DFT results

UAc2Sr3N6 (C2/m); r2SCAN; field gradient Vzz (Ac) 39.1 ×10²¹ V/m²; field gradient's asymmetry (Ac) 0.19; field gradient Vzz (U) 4.80 ×10²¹ V/m²; field gradient's asymmetry (U) 0.58
RbCuSb2Se4·H2O (Pnma); r2SCAN; field gradient Vzz (Rb) -3.96 ×10²¹ V/m²; field gradient's asymmetry (Rb) 0.59; quadrupole coupling size (Rb) 12.8 MHz; highest NQR line (Rb) 6.76 MHz; field gradient Vzz (Cu) 2.46 ×10²¹ V/m²; field gradient's asymmetry (Cu) 0.34
Mg2AgIn3 (Pmm2); r2SCAN; field gradient Vzz (Ag) 3.96 ×10²¹ V/m²; field gradient's asymmetry (Ag) 0.85
ZnCr3O13P3 (P21/m); r2SCAN+U; field gradient Vzz (Zn) -1.42 ×10²¹ V/m²; field gradient's asymmetry (Zn) 0.34; quadrupole coupling size (Zn) 4.19 MHz; highest NQR line (Zn) 1.23 MHz
ScMg3Cs2F12 (R-3m); r2SCAN; field gradient Vzz (Cs) -0.27 ×10²¹ V/m²; field gradient's asymmetry (Cs) 0.00; quadrupole coupling size (Cs) 0.023 MHz; highest NQR line (Cs) 0.005 MHz; field gradient Vzz (Mg) 0.45 ×10²¹ V/m²; field gradient's asymmetry (Mg) 0.39
Ag2BaGeTe4 (I222); r2SCAN+rVV10; field gradient Vzz (Ag) -12.2 ×10²¹ V/m²; field gradient's asymmetry (Ag) 0.31; field gradient Vzz (Ba) -2.07 ×10²¹ V/m²; field gradient's asymmetry (Ba) 0.14; quadrupole coupling size (Ba) 11.8 MHz; highest NQR line (Ba) 5.92 MHz
MoSAt (F-43m); r2SCAN+rVV10; field gradient Vzz (Mo) 1.39 ×10²¹ V/m²; field gradient's asymmetry (Mo) 0.00; quadrupole coupling size (Mo) 0.740 MHz; highest NQR line (Mo) 0.222 MHz; field gradient Vzz (S) -4.44 ×10²¹ V/m²; field gradient's asymmetry (S) 0.00
ThIn2BaTe4 (P2/m); r2SCAN+rVV10; field gradient Vzz (Ba) -4.07 ×10²¹ V/m²; field gradient's asymmetry (Ba) 0.77; quadrupole coupling size (Ba) 23.2 MHz; highest NQR line (Ba) 12.7 MHz; field gradient Vzz (Th) -15.1 ×10²¹ V/m²; field gradient's asymmetry (Th) 0.53
Cu10ZrSc (Pmmm); r2SCAN; field gradient Vzz (Sc) 3.50 ×10²¹ V/m²; field gradient's asymmetry (Sc) 0.07; quadrupole coupling size (Sc) 18.6 MHz; highest NQR line (Sc) 3.99 MHz; field gradient Vzz (Zr) 6.56 ×10²¹ V/m²; field gradient's asymmetry (Zr) 0.13
BPSe4 (I-4); r2SCAN; field gradient Vzz (Se) 44.7 ×10²¹ V/m²; field gradient's asymmetry (Se) 0.92
C22H34Cu2I2O4S4 (C2/m); r2SCAN+rVV10; field gradient Vzz (Cu) -2.29 ×10²¹ V/m²; field gradient's asymmetry (Cu) 0.89; quadrupole coupling size (Cu) 12.2 MHz; highest NQR line (Cu) 6.85 MHz; field gradient Vzz (O) -19.0 ×10²¹ V/m²; field gradient's asymmetry (O) 0.90
GaPt2ScLa (I-4m2); r2SCAN; field gradient Vzz (La) 13.8 ×10²¹ V/m²; field gradient's asymmetry (La) 0.00; quadrupole coupling size (La) 68.7 MHz; highest NQR line (La) 14.7 MHz; field gradient Vzz (Sc) 1.88 ×10²¹ V/m²; field gradient's asymmetry (Sc) 0.00